First-principles data

PtIrSi (F-43m), on the lattice of PtNiSi by LAK -> average DOS within approximately ±0.2 eV of the Fermi level 0.258 states/eV per atom, mean carrier speed at the Fermi energy 11.74 10⁵ m/s
AlB2-type yttrium diboride (P6/mmm) by DFT-PBE -> average DOS within approximately ±0.2 eV of the Fermi level 0.325 states/eV per atom, mean carrier speed at the Fermi energy 6.030 10⁵ m/s
NbVNi6 (C2/m), -2% uniaxial strain along [001] by vdW-DF-C09 -> average DOS within approximately ±0.2 eV of the Fermi level 0.537 states/eV per atom, strain energy 2.402 meV atom⁻¹, uniaxial stress (tension positive) -3.462 GPa
CeCu2Ge2 (I4/mmm), +2.25% biaxial strain in the (001) plane, other dimensions held by DFT-PBE (remark: doubtful) -> average DOS within approximately ±0.2 eV of the Fermi level 1.377 states/eV per atom, near-E_F spin polarization 73.12 %
VNbS4 (P-6m2) by PBE+D3(BJ) -> average DOS within approximately ±0.2 eV of the Fermi level 0.626 states/eV per atom, near-E_F spin polarization -19.51 %, largest atomic spin magnetic moment 0.812 μB
CoZrP2 (P4/nmm), +3% uniaxial strain along [001], other dimensions held by revPBE -> average DOS within approximately ±0.2 eV of the Fermi level 0.625 states/eV per atom
VNb2TaC4 (R3m) by DFT (LDA) -> average DOS within approximately ±0.2 eV of the Fermi level 0.405 states/eV per atom
SiC (silicon carbide) (P6_3/mmc) by DFT-PBEsol -> average DOS within approximately ±0.2 eV of the Fermi level 0.118 states/eV per atom, E − E(P3m1) 707.7 meV atom⁻¹
As (Pm-3m) by DFT (LDA) (remark: doubtful) -> average DOS within approximately ±0.2 eV of the Fermi level 0.414 states/eV per atom
Hf2CS MAX phase (P63/mmc) by DFT-PBEsol -> average DOS within approximately ±0.2 eV of the Fermi level 0.172 states/eV per atom
TaMoC2 (P4/mmm), -1% uniaxial strain along [110] by AM05 -> average DOS within approximately ±0.2 eV of the Fermi level 0.443 states/eV per atom, strain energy 2.386 meV atom⁻¹, uniaxial stress (tension positive) -7.521 GPa
CsAgF3 (I4/mcm) by DFT-PBEsol -> average DOS within approximately ±0.2 eV of the Fermi level 0.226 states/eV per atom
Nb6PtPd (P4/mmm), on the lattice of W6PtPd by DFT-r2SCAN -> average DOS within approximately ±0.2 eV of the Fermi level 1.119 states/eV per atom
ordered CrSe0.5Te0.5 (P3m1), on the lattice of Mn2SeTe by DFT-PBE -> average DOS within approximately ±0.2 eV of the Fermi level 1.193 states/eV per atom, mean carrier speed at the Fermi energy 2.701 10⁵ m/s, largest atomic spin magnetic moment 3.373 μB
Mn3NiN (Pm-3m), +1.5% uniaxial strain along [001] by DFT (LDA) -> average DOS within approximately ±0.2 eV of the Fermi level 1.618 states/eV per atom, near-E_F spin polarization 16.03 %, largest atomic spin magnetic moment 1.826 μB
ordered RuGe0.5Si0.5 (P4/mmm) by DFT-PBE -> average DOS within approximately ±0.2 eV of the Fermi level 0.166 states/eV per atom, mean carrier speed at the Fermi energy 8.305 10⁵ m/s
Co2RuNi (P-6m2) by RPBE (remark: not the ground state) -> average DOS within approximately ±0.2 eV of the Fermi level 1.389 states/eV per atom, mean carrier speed at the Fermi energy 2.500 10⁵ m/s, near-E_F spin polarization -45.06 %, largest atomic spin magnetic moment 1.587 μB
Li3Au (Fm-3m) by r2SCAN+SOC -> average DOS within approximately ±0.2 eV of the Fermi level 0.289 states/eV per atom, mean carrier speed at the Fermi energy 7.566 10⁵ m/s
NbWS2Se2 (P-6m2) by optB88-vdW -> average DOS within approximately ±0.2 eV of the Fermi level 0.520 states/eV per atom
fluorite-type Al2Cu by DFT-PBE -> average DOS within approximately ±0.2 eV of the Fermi level 0.285 states/eV per atom, mean carrier speed at the Fermi energy 11.40 10⁵ m/s
GeIn2Te4, 2D sheet by DFT-PBEsol -> average DOS within approximately ±0.2 eV of the Fermi level 0.236 states/eV per atom
CuCd (Pm-3m), +0.5% biaxial strain in the (001) plane by DFT-PBEsol -> average DOS within approximately ±0.2 eV of the Fermi level 0.257 states/eV per atom, mean carrier speed at the Fermi energy 13.99 10⁵ m/s, strain energy 0.343 meV atom⁻¹, average in-plane stress (tensile positive) 0.581 GPa
NiAs-type SnCu (P6_3/mmc), +2.25% uniaxial strain along [0001] by AM05 -> average DOS within approximately ±0.2 eV of the Fermi level 0.344 states/eV per atom, mean carrier speed at the Fermi energy 10.84 10⁵ m/s
CaSn (Cmcm) by DFT-PBE -> average DOS within approximately ±0.2 eV of the Fermi level 0.493 states/eV per atom, mean carrier speed at the Fermi energy 4.329 10⁵ m/s
TiSnO (P3m1) by DFT-PBEsol -> average DOS within approximately ±0.2 eV of the Fermi level 0.470 states/eV per atom, mean carrier speed at the Fermi energy 4.027 10⁵ m/s
VWN2 (P4/mmm) by DFT-PBEsol -> average DOS within approximately ±0.2 eV of the Fermi level 0.763 states/eV per atom, mean carrier speed at the Fermi energy 4.214 10⁵ m/s, near-E_F spin polarization 20.39 %, largest atomic spin magnetic moment 0.784 μB
WZrS4, 2D sheet by DFT-r2SCAN -> average DOS within approximately ±0.2 eV of the Fermi level 0.495 states/eV per atom
FeSb2 (iron diantimonide) (Pnnm), -2.25% biaxial strain in the (010) plane by DFT-PBEsol (remark: doubtful) -> average DOS within approximately ±0.2 eV of the Fermi level 0.348 states/eV per atom
Co3Pd (Pmm2) by WC -> average DOS within approximately ±0.2 eV of the Fermi level 0.774 states/eV per atom, mean carrier speed at the Fermi energy 3.226 10⁵ m/s, near-E_F spin polarization -62.15 %, largest atomic spin magnetic moment 1.755 μB
HgBiO2 (P63/mmc) by DFT-PBE -> average DOS within approximately ±0.2 eV of the Fermi level 0.583 states/eV per atom
ordered NbS1.5Se0.5 (P3m1) by DFT (LDA) -> average DOS within approximately ±0.2 eV of the Fermi level 0.897 states/eV per atom
ScZn2 (I4/mmm) by DFT (LDA) -> average DOS within approximately ±0.2 eV of the Fermi level 0.745 states/eV per atom, mean carrier speed at the Fermi energy 4.374 10⁵ m/s